Calculated properties

germanium (100) (clean p(2×2) asymmetric-dimer starting surface, HCl uptake 1.6 nm⁻²), recoil ejection of Cl from the surface, single recoil event of 4.036 eV, outermost Cl knocked outward at 0° to the surface normal, 1 Cl-Ge bond to the substrate, 1.28 nm² supercell at 0 K by r2SCAN molecular dynamics -> peak restoring force on Cl 2.17 eV/Å, height of the Cl atom above its initial position when the force peaks 0.58 Å, outgoing angle θ_out measured from the normal as the Cl gets clear of the surface 18 degrees, in-plane Ek of the Cl recoil as it escapes the surface 0.06 eV, slab KE as Cl clears the surface 0.13 eV, maximum substrate atom displacement at the moment of Cl escape 0.39 Å